formula & system & functional & remark & XPS chemical shift ΔE$_{b}$ of the O 1s level relative to its mean in the defect-free film [eV] \\
\hline
low-density amorphous InGaZnO$_{4}$ (5.24 g/cm³) & O atom (neighbours Ga at 1.85 Å (which has 4 O), Ga at 1.85 Å (3 O), In at 2.25 Å (6 O), In at 2.47 Å (6 O); 2.79 Å from the defect) at an O vacancy holding two H (charge 0; as two H on metals; the missing O was bonded to 2 Ga and 1 Zn; nearest metals Ga at 1.9 Å, Zn at 2.1 Å, Ga at 2.2 Å, In at 3.4 Å and Ga at 3.7 Å) & HSE06 ΔSCF on r²SCAN geometries & not checked against measurements; a learned potential made the glass & 0.13 \\